Calculated properties

With optB88-vdW//rev-vdW-DF2, we obtain for the reaction Ta(N(CH3)2)5(NH)* → Ta(HN(CH3)2)(N(CH3)2)4N* on N-terminated ε-TaN(10-11) (remark: this method puts whole depositions too far uphill) a reaction energy (each species adsorbed separately) of -0.17 eV. Calculations on a Cl atom (in Cl3Si; bonded to Si; Cl-Si 2.09 Å; one of 2 alike) of the adsorbed product of the step N-H* + SiCl4 → N-SiCl3* + HCl on AlN (10-10) face with all top aluminum sites singly occupied by NH2 and all top nitrogen sites singly occupied by hydrogen (1.08 nm⁻² coverage) with r²SCAN ΔSCF on r²SCAN+rVV10 geometries (remark: not checked against measurements; the product may have lower forms) yield a core-level Cl 2p3/2 binding-energy shift (relative to Cl bonded to Si in gaseous SiCl4) of -3.60 eV, an initial-state part of the Cl 2p3/2 shift (relative to Cl bonded to Si in gaseous SiCl4) of -2.49 eV and a final-state (screening) part of the Cl 2p3/2 shift (relative to Cl bonded to Si in gaseous SiCl4) of -1.11 eV. With PW6B95-D3(BJ)//ωB97X-D3(BJ), we obtain for the gas-phase reaction MoO2Br2 + Si(NH2)4 → MoO2(NH2)Br + SiBr(NH2)3 (second reactant: a molecular model of an amino group; surface modeled: silicon nitride) (remark: not checked against measurements; the pair has a much lower bound form, so the molecule may stay on the site instead) a reaction enthalpy at 298 K of 8.9 kJ/mol. With r2SCAN, we obtain for an O atom (bonded to 3 In; 3.91 Å from the defect) (the higher in coupling of 2 such) at interstitial H (charge -1; as a hydroxyl; nearest metals In at 2.5 Å, In at 2.6 Å, In at 2.6 Å, In at 2.8 Å and In at 2.9 Å) in a-In-Zn-O (cation ratio In:Zn = 5:1) (remark: such values missed their lab check; a learned potential made the glass; it may ionize in a larger cell; metals trap two of the electrons, and in HSE06 such forms are almost never as stable as charge +1) a quadrupole coupling C_Q of ¹⁷O of 5.47 MHz and a field-gradient asymmetry η of 0.35. With r²SCAN-D4//ωB97X-D3(BJ), we obtain for the gas-phase ion-pair formation e⁻ + Fe(C2Me2)(CO)4 → Fe(C2Me2)(CO)3⁻ + CO⁺ + e⁻ (C2Me2: 2-butyne) (remark: not checked against measurements; the double hybrid and the other functionals disagree) a thermochemical threshold energy at 0 K of 13.01 eV. Calculations on a Pd-on-Al substitution (PdAl) in ordered Ga0.125Al0.875N (Cm) (chemically ordered alloy, 2a site, 4 N neighbors, mean bond length 1.90 Å) with HSE06 yield a distance from the Pd atom to its nearest neighbour, N (charge -1) of 2.13 Å, a displacement of the Pd atom from the lattice site (charge -1) of 0.03 Å, a distance from the Pd atom to its nearest neighbour, N (charge -2) of 2.16 Å, a displacement of the Pd atom from the lattice site (charge -2) of 0.28 Å, a distance from the Pd atom to its nearest neighbour, N (charge -3) of 2.19 Å and a displacement of the Pd atom from the lattice site (charge -3) of 0.40 Å. With r2SCAN, we obtain for Ca on Y's site next to Si on Y's site in cubic Y2O3 (Ia-3) (charge +1, C1 symmetry, local vibrational mode: the 3rd highest of 4, mainly a stretch of O-Si) (remark: its lab check passed, but had no case like this) a harmonic wavenumber of 767 cm-1 and a harmonic wavenumber (³⁰Si in place of ²⁸Si at the defect's Si) of 759 cm-1. With PBEsol, we obtain for a single F adatom on W(211) a distance to the nearest W atom (at the easiest hop's saddle) of 1.90 Å, a height above the clean surface's outermost atom (at the easiest hop's saddle) of 1.96 Å, a Bader charge (at the easiest hop's saddle) of -0.65 e and a magnitude of its Hirshfeld spin moment (at the easiest hop's saddle) of 0.00 μB. With PBEsol on rescaled r²SCAN geometries, we obtain for an unsupported Ø 1.15 nm nanowire with [100] axial orientation, made of Os1 Si1 (Pm-3m) (modeled as a periodic Os12Si12 cell of 24 atoms) (remark: this method missed its lab check on elements' work functions; run without spin, though it may be magnetic) a work function of 4.87 eV. Calculations on a Ga-on-Zr substitution paired with a Ta-on-Zr substitution (GaZr–TaZr) in monoclinic ZrO2 (P21/c) (charge -1, spin 1/2, about C1 symmetry, nucleus: Zr with 7 O at 2.06 to 2.33 Å, 3.27 Å from the atom with the most spin) with HSE06 (remark: hardly checked against measurements for such a metal; the isotropic part is numerically unsure by about 3 MHz; the isotropic part lacks core polarization) yield an isotropic ⁹¹Zr hyperfine coupling a of 12.3 MHz. With HSE06, we obtain for an interstitial Ru atom (Ru_i) in sapphire (Al2O3) (charge +3, spin 1/2, about C1 symmetry, nucleus: Ru with 6 O at 1.93 to 2.07 Å and 1 Al at 2.26 Å, part of the defect and with the most spin) a net spin on the atom (in its Voronoi cell) of 0.809 electrons, a net s spin on the atom (in its PAW sphere) of 0.003 electrons, a net p spin on the atom (in its PAW sphere) of 0.003 electrons, a net d spin on the atom (in its PAW sphere) of 0.783 electrons and a net f spin on the atom (in its PAW sphere) of 0.001 electrons. Calculations on dissociation of adsorbed SiH2Cl2 into SiH2Cl* and Cl* on Si-terminated NiSi2(111) bearing 5.2 CH2CHCH2 per nm² (simulation cell of 1.15 nm² in the surface plane) with optB88-vdW//rev-vdW-DF2 (remark: the same calculation in rev-vdW-DF2 missed its lab check on clean surfaces' barriers; the surface itself rearranges; the layer has a lower arrangement that the search missed; the layer rearranges into a higher form than its reference, and a lower one may exist; the search may have missed a lower arrangement of the layer; the barrier may be too low, as DFT didn't follow the whole path) yield an activation barrier from the adsorbed reactant of 1.70 eV and a reverse activation barrier from the separately adsorbed products of 2.05 eV.